Calculated properties

compound; symmetry; theory; exfoliation energy per unit area at the RPA level [meV/Å^2]
LiScBr4; P2/m, No. 10; the RPA on parting layers (on PBEsol's orbitals, with r2SCAN+rVV10's spacing and relaxation); 9.3
PrO(NO3); Pcca, No. 54; the RPA on parting layers (on PBEsol's orbitals, with r2SCAN+D4's spacing and relaxation); 15.6
LiSbBr4; P2/m, No. 10; the RPA on parting layers (on PBEsol's orbitals, with r2SCAN+rVV10's spacing and relaxation); 10.2
SrBi2O4; C2/m; the RPA on parting layers (on PBEsol's orbitals, with r2SCAN+rVV10's spacing and relaxation); 16.6
BaPb2(CO3)2F2; R-3m, No. 166; the RPA on parting layers (on PBEsol's orbitals, with r2SCAN+rVV10's spacing and relaxation); 24.6
AlGeSe3; R-3, No. 148; the RPA on parting layers (on PBEsol's orbitals, with r2SCAN+D4's spacing and relaxation); 15.9